{"compound": "ZnHg7Se2Te4S2", "space_group": "P1", "method": "DFT-HSE06", "remark": "doubtful: it includes the strain energy of another functional's geometry", "enthalpy of mixing ΔH_mix from the Cm end members Zn4SeTe2S and Hg4SeTe2S [meV/atom]": 5.271}